DFT results

interfacial Ta in the Ir(111)/SiO<sub>2</sub>(0001) coincidence interface (crystalline SiO<sub>2</sub>, α-quartz structure, O-terminated), most compressed Ir site substituted (one solute per 0.83 nm²), 13:4 commensurate cells, misorientation 13.9°, SiO<sub>2</sub> strains -0.4% and -0.4% by DFT (r2SCAN) (remark: not checked against measurements; an idealized interface, with no sites tried inside the SiO2; the partner has distorted; may depend strongly on the coverage) => E<sub>seg</sub> relative to a substitutional site in bulk Ir (negative if bound) -1.19 eV
Ru at the CSL interface of Ir(111) with two graphene layers, 1 solute per 0.83 nm², 13:16 surface-cell coincidence, twist 13.9°, graphene strain -0.5% and -0.5% by RPBE+D4 (remark: not checked against measurements; an idealized interface, with no sites tried inside the graphene) => E<sub>seg</sub> at the most favorable segregation site, relative to a substitutional site in bulk Ir (negative if bound) -0.10 eV